Q: What does r²SCAN+rVV10 give for TaIrPtNi [I-4m2]?
A: The ρλ figure of merit for basal-plane transport is 13.77 10⁻¹⁶ Ω m² and the out-of-plane (c-axis) ρλ product is 7.632 10⁻¹⁶ Ω m².